DFT results

r²SCAN gives hexagonal hafnium ruthenium germanide (HfRuGe) (space group P-6m2) (on the lattice of NbRuGe) a single-crystal elastic constant C13 of 152.1 GPa, a single-crystal elastic constant C33 of 358.9 GPa, a single-crystal elastic constant C44 of 45.19 GPa, a Poisson's ratio (Voigt–Reuss–Hill average) of 0.373, a longitudinal sound speed in the polycrystalline material of 5.167 km/s and an aggregate shear-wave velocity VS of 2.323 km/s.